Simulation summary

At the HSE06 level, BaGdO2 (space group R-3m) shows a density of states within about 0.2 eV of the Fermi level of 0.238 states/eV per atom, a spin polarisation near the Fermi level of 0.44 % and a largest spin moment on one atom of 6.968 μB.
According to rev-vdW-DF2, Hf₂Zn₂Ga (space group No. 65) has a density of states within about 0.2 eV of the Fermi level of 0.456 states/eV per atom.
According to r2SCAN+SOC, a Ba₅Ca(010) slab (space group No. 38) (8.5 Å thick film) (remark: doubtful: the cells may differ in a second way, such as a distortion that only some of them made, so their differences needn't come from the stated change) has a density of states within about 0.2 eV of the Fermi level of 1.589 states/eV per atom.
At the r2SCAN+SOC level, Sc4ZrAg5 (space group P4/mmm) shows a density of states within about 0.2 eV of the Fermi level of 0.887 states/eV per atom.
According to r2SCAN, K₂N₂F (space group No. 12) has a density of states within about 0.2 eV of the Fermi level of 0.455 states/eV per atom.
At the r2SCAN+rVV10 level, an isolated sheet of MnSbTe (space group No. 156) (1 ML) shows a density of states within about 0.2 eV of the Fermi level of 0.420 states/eV per atom, a spin polarisation near the Fermi level of 11.64 % and a largest spin moment on one atom of 3.450 μB.
According to LDA, a Ti₃SnC(100) slab (space group No. 127) (8.9 Å thick film) has a density of states within about 0.2 eV of the Fermi level of 1.008 states/eV per atom.
According to r2SCAN+rVV10, an Y₅NiAu₄(101) slab (space group No. 123) (13.8 Å thick film) has a density of states within about 0.2 eV of the Fermi level of 0.657 states/eV per atom.
At the HSE06 level, CoNi₂Zn (space group No. 139) shows a density of states within about 0.2 eV of the Fermi level of 0.369 states/eV per atom, a spin polarisation near the Fermi level of -35.63 % and a largest spin moment on one atom of 2.102 μB.
According to HSE06, a (0001) film of Cu2Sn3 (about 13 Å thick, with Sb for the outermost Sn) has a density of states within about 0.2 eV of the Fermi level of 0.327 states/eV per atom.
At the r2SCAN level, the (010) surface of Ag2CuAl4 (space group Imm2) (7.7 Å film) (remark: doubtful: the cells may differ in a second way, such as a distortion that only some of them made, so their differences needn't come from the stated change) shows a density of states within about 0.2 eV of the Fermi level of 0.320 states/eV per atom.
At the HISS level, the (010) surface of Au2Al (space group Cmc21) (17.7 Å film) shows a density of states within about 0.2 eV of the Fermi level of 0.247 states/eV per atom.
At the HSEsol level, the (101) surface of Ta4CoP (space group P4/mcc) (7.7 Å film) shows a density of states within about 0.2 eV of the Fermi level of 0.559 states/eV per atom.
At the TM level, a La₂GaAl₂Ge(112̄0) slab (space group No. 187) (8.6 Å thick film) shows a density of states within about 0.2 eV of the Fermi level of 0.776 states/eV per atom.
At the optB88-vdW level, V₂Pt (space group No. 69) shows a density of states within about 0.2 eV of the Fermi level of 1.199 states/eV per atom and a mean Fermi velocity of 2.891 10⁵ m/s.
According to r2SCAN+rVV10, the (110) surface of TiV5 (space group C2/m) (7.3 Å film) has a density of states within about 0.2 eV of the Fermi level of 1.145 states/eV per atom.